Simulation summary

Sr23InW7ReN32 (space group Cm) by r2SCANh → heat of formation -1.06 eV atom⁻¹
TlCuZn12S14 (space group P1) by r2SCANh → heat of formation -0.91 eV atom⁻¹
CsAg2Te2 (space group Pnma) by r2SCAN → heat of formation -0.48 eV atom⁻¹
HgSiSe3 (space group Pnma) by r2SCAN → heat of formation -0.38 eV atom⁻¹